Crystal & Case & Method & Remark & ⁷¹Ga C_Q [MHz] \\
\hline
amorphous InGaZnO4 & Ga atom (bonded to 4 O; 3.86 Å from the defect) at interstitial H (charge -1; as H on metal; nearest metals Zn at 1.6 Å, Zn at 1.7 Å, Zn at 3.0 Å, Ga at 3.1 Å and Zn at 3.2 Å) & LAK on r²SCAN geometries & such values missed their lab check; a learned potential made the glass; usually not the lowest form at this charge & -7.3 \\